Calculated properties

## TiRe in Pm-3m, cubic
DFT (r2SCAN) results
remark: metallic, and in good metals electrons carry most of the heat
electronic contribution to the thermal conductivity at 300 K (Wiedemann–Franz law): 110 W/(m K)
K/μ: 3.04
speed of sound (longitudinal): 5.17 km s⁻¹
S-wave velocity VS: 2.47 km s⁻¹
average elastic wave velocity vm: 2.78 km s⁻¹
Debye temperature (ΘD): 336 K
theoretical minimum κL: 0.93 W/(m K)

## BaAgZn in P-6m2
DFT (r2SCAN) results
remark: metallic, and in good metals electrons carry most of the heat
electronic contribution to the thermal conductivity at 300 K (Wiedemann–Franz law): 30 W/(m K)
K/μ: 3.71
speed of sound (longitudinal): 2.80 km s⁻¹
S-wave velocity VS: 1.24 km s⁻¹
average elastic wave velocity vm: 1.40 km s⁻¹
Debye temperature (ΘD): 136 K
theoretical minimum κL: 0.31 W/(m K)

## CaAg2Au4 in I4/mmm, tetragonal
DFT (r2SCAN) results
remark: metallic, and in good metals electrons carry most of the heat
electronic contribution to the thermal conductivity at 300 K (Wiedemann–Franz law): 69 W/(m K)
K/μ: 4.09
speed of sound (longitudinal): 3.27 km s⁻¹
S-wave velocity VS: 1.40 km s⁻¹
average elastic wave velocity vm: 1.59 km s⁻¹
Debye temperature (ΘD): 175 K
theoretical minimum κL: 0.47 W/(m K)

## Ta3Nb3Ir2 in Pmm2, orthorhombic
DFT (r2SCAN) results
remark: metallic, and in good metals electrons carry most of the heat
electronic contribution to the thermal conductivity at 300 K (Wiedemann–Franz law): 33 W/(m K)
K/μ: 2.00
speed of sound (longitudinal): 5.29 km s⁻¹
S-wave velocity VS: 2.89 km s⁻¹
average elastic wave velocity vm: 3.23 km s⁻¹
Debye temperature (ΘD): 374 K
theoretical minimum κL: 0.93 W/(m K)

## SrGe2 in P-3m1
DFT (r2SCAN) results
remark: metallic, and in good metals electrons carry most of the heat
electronic contribution to the thermal conductivity at 300 K (Wiedemann–Franz law): 13 W/(m K)
K/μ: 1.57
speed of sound (longitudinal): 4.36 km s⁻¹
S-wave velocity VS: 2.56 km s⁻¹
average elastic wave velocity vm: 2.84 km s⁻¹
Debye temperature (ΘD): 287 K
theoretical minimum κL: 0.61 W/(m K)

## Ir2HfGa in I4/mmm, tetragonal
DFT (r2SCAN) results
remark: metallic, and in good metals electrons carry most of the heat
electronic contribution to the thermal conductivity at 300 K (Wiedemann–Franz law): 73 W/(m K)
K/μ: 2.40
speed of sound (longitudinal): 4.67 km s⁻¹
S-wave velocity VS: 2.42 km s⁻¹
average elastic wave velocity vm: 2.71 km s⁻¹
Debye temperature (ΘD): 322 K
theoretical minimum κL: 0.85 W/(m K)

## LaAgGa2Al4 in P4/mmm, tetragonal
DFT (r2SCAN) results
remark: metallic, and in good metals electrons carry most of the heat
electronic contribution to the thermal conductivity at 300 K (Wiedemann–Franz law): 26 W/(m K)
K/μ: 1.86
speed of sound (longitudinal): 5.20 km s⁻¹
S-wave velocity VS: 2.91 km s⁻¹
average elastic wave velocity vm: 3.24 km s⁻¹
Debye temperature (ΘD): 358 K
theoretical minimum κL: 0.84 W/(m K)

## Hf2NbSb in P4/mmm, tetragonal
DFT (r2SCAN) results
remark: metallic, and in good metals electrons carry most of the heat
electronic contribution to the thermal conductivity at 300 K (Wiedemann–Franz law): 30 W/(m K)
K/μ: 1.83
speed of sound (longitudinal): 4.49 km s⁻¹
S-wave velocity VS: 2.53 km s⁻¹
average elastic wave velocity vm: 2.81 km s⁻¹
Debye temperature (ΘD): 305 K
theoretical minimum κL: 0.71 W/(m K)